Computed values

| Formula | Space group | System | Functional | Remark | Result |
|---|---|---|---|---|---|
| LaSb5O12 | R-3m | Bi substituting for Sb (6-fold site), 1 in 10 | HISS | - | theoretical maximum gap around the Fermi energy 3.868 eV; theoretical E_LUMO − E_HOMO 3.868 eV |
| L12-ordered CoPt₃ | - | substitutional palladium on the platinum site (PdPt), 1 out of 24 | r2SCAN+rVV10 | doubtful: it includes the strain energy of another functional's geometry | ΔE_sub 0.15 eV |